DFT results

ordered Rb₀.₅Na₀.₅MgBi (P4mm, no. 99), Li_Mg, 1 in 8 / r²SCAN (remark: doubtful) / total magnetic moment per cell: 0.333 μB / highest spin magnetic moment among all atomic sites: 0.057 μB
Fr2LiInCl6 (Fm-3m), neutral Li vacancy, 40-atom cell / HSE06 (remark: doubtful) / total magnetic moment per cell: 1 μB
Ca2Ta2O7 (Fd-3m), P substituting for O (next to 2 Ta), 1 in 28 / LDA / total magnetic moment per cell: 0.999 μB / highest spin magnetic moment among all atomic sites: 0.278 μB
In2 Mn1 O6 Zn1 (R3, no. 146), Pb_In (site 1 of 2), 1 in 8 / PBEsol / total magnetic moment per cell: 11 μB / highest spin magnetic moment among all atomic sites: 2.507 μB